Simulation summary

## gaseous GeCl2(NEt2), name: dichloro(diethylamido)germanium
binary-encounter-Bethe (BEB) theory on G0W0 levels//ωB97X-D3(BJ) results
remark: not checked against measurements
electron ionization (EI) cross-section peak energy: 70 eV

## gaseous BH(NH2)2, name: diaminoborane
binary-encounter-Bethe (BEB) theory on G0W0 levels//ωB97X-D3(BJ) results
remark: not checked against measurements
electron ionization (EI) cross-section peak energy: 76 eV

## gaseous Al(OH2), name: aquaaluminium
binary-encounter-Bethe (BEB) theory on G0W0 levels//ωB97X-D3(BJ) results
remark: not checked against measurements; a structure keeps a stray imaginary mode
electron ionization (EI) cross-section peak energy: 42 eV

## gaseous GeH2(NMe2)2, name: bis(dimethylamino)germane
binary-encounter-Bethe (BEB) theory on G0W0 levels//ωB97X-D3(BJ) results
remark: not checked against measurements
electron ionization (EI) cross-section peak energy: 71 eV

## gaseous SiMe3(CH2tBu), name: trimethyl(neopentyl)silane
binary-encounter-Bethe (BEB) theory on G0W0 levels//ωB97X-D3(BJ) results
remark: not checked against measurements
electron ionization (EI) cross-section peak energy: 70 eV

## gaseous SiMe3(hfac), name: (hexafluoroacetylacetonato)trimethylsilane
binary-encounter-Bethe (BEB) theory on G0W0 levels//ωB97X-D3(BJ) results
remark: not checked against measurements
electron ionization (EI) cross-section peak energy: 92 eV

## gaseous SiH2F(NsBu2), name: (di-sec-butylamino)fluorosilane
binary-encounter-Bethe (BEB) theory on G0W0 levels//ωB97X-D3(BJ) results
remark: not checked against measurements
electron ionization (EI) cross-section peak energy: 76 eV

## gaseous SeCl(NHtBu), name: (tert-butylamido)chloroselenium
binary-encounter-Bethe (BEB) theory on Hartree-Fock orbitals with an ωB97M-V threshold results
remark: not checked against measurements
electron ionization (EI) cross-section peak energy: 72 eV

## gaseous MgCpPh, name: (cyclopentadienyl)(phenyl)magnesium
binary-encounter-Bethe (BEB) theory on G0W0 levels//ωB97X-D3(BJ) results
remark: not checked against measurements
electron ionization (EI) cross-section peak energy: 68 eV

## gaseous SbCl3(OH2), name: aquatrichloroantimony
binary-encounter-Bethe (BEB) theory on G0W0 levels//ωB97X-D3(BJ) results
remark: not checked against measurements
electron ionization (EI) cross-section peak energy: 68 eV